Hf3TcRu2 (P4/mmm) | r²SCAN | volume-normalized absorption cross section of a small nanosphere in water (400–700 nm) 9.6 μm²/μm³ | volume-normalized absorption cross section of a small nanosphere in water (700–1350 nm) 5.9 μm²/μm³
Cr2C (P-3m1) | r²SCAN | volume-normalized absorption cross section of a small nanosphere in water (400–700 nm) 11 μm²/μm³ | volume-normalized absorption cross section of a small nanosphere in water (700–1350 nm) 3.8 μm²/μm³
tetragonal Sc3PtAu2 (P4/mmm) | r²SCAN | volume-normalized absorption cross section of a small nanosphere in water (400–700 nm) 29 μm²/μm³ | volume-normalized absorption cross section of a small nanosphere in water (700–1350 nm) 6.7 μm²/μm³
Sc2CO (C2/c) | r²SCAN | volume-normalized absorption cross section of a small nanosphere in water (400–700 nm) 13 μm²/μm³ | volume-normalized absorption cross section of a small nanosphere in water (700–1350 nm) 5.2 μm²/μm³
hexagonal LaPd2Cu3 (P6/mmm) | r²SCAN | volume-normalized absorption cross section of a small nanosphere in water (400–700 nm) 18 μm²/μm³ | volume-normalized absorption cross section of a small nanosphere in water (700–1350 nm) 5.2 μm²/μm³
Mg2RhGe2 (C2/m) | r²SCAN | volume-normalized absorption cross section of a small nanosphere in water (400–700 nm) 16 μm²/μm³ | volume-normalized absorption cross section of a small nanosphere in water (700–1350 nm) 6.3 μm²/μm³
orthorhombic LaSc2O4 (Cmcm) | r²SCAN | volume-normalized absorption cross section of a small nanosphere in water (400–700 nm) 8.8 μm²/μm³ | volume-normalized absorption cross section of a small nanosphere in water (700–1350 nm) 28 μm²/μm³
tetragonal La2YInO (P4/mmm) | r²SCAN+rVV10 | volume-normalized absorption cross section of a small nanosphere in water (400–700 nm) 21 μm²/μm³ | volume-normalized absorption cross section of a small nanosphere in water (700–1350 nm) 4.7 μm²/μm³
tetragonal LaInGa2 (P4/mmm) | r²SCAN | volume-normalized absorption cross section of a small nanosphere in water (400–700 nm) 13 μm²/μm³ | volume-normalized absorption cross section of a small nanosphere in water (700–1350 nm) 3.2 μm²/μm³
Sc2TiZn6 (P6/mmm) | r²SCAN | volume-normalized absorption cross section of a small nanosphere in water (400–700 nm) 22 μm²/μm³ | volume-normalized absorption cross section of a small nanosphere in water (700–1350 nm) 5.5 μm²/μm³
Y3Ag3Zn8 (Immm) | r²SCAN | volume-normalized absorption cross section of a small nanosphere in water (400–700 nm) 24 μm²/μm³ | volume-normalized absorption cross section of a small nanosphere in water (700–1350 nm) 3.7 μm²/μm³
cubic NdCu2In (Fm-3m) | r²SCAN | volume-normalized absorption cross section of a small nanosphere in water (400–700 nm) 15 μm²/μm³ | volume-normalized absorption cross section of a small nanosphere in water (700–1350 nm) 7.0 μm²/μm³